DFT results

Crystal, Space group, System, Theory, Remark, Result
wurtzite LiBr, P63mc, "(10-10) surface, 14.3 Å film", PBEsol, -, electron affinity 2.26 eV
Zn2TeS, P-4m2, -, r2SCAN, -, mean electronic relative permittivity 6.724
TiSiC2, R3m, "neutral Ti interstitial, 28-atom cell, from the pure elements", MACE-MPA-0 (machine-learned potential), -, defect formation energy 0.06 eV
layered hexagonal AlN, P6_3/mmc, "(0001) facet, 18.8 Å slab", SCAN, doubtful: it includes the strain energy of another functional's geometry, surface energy 1.00 J/m²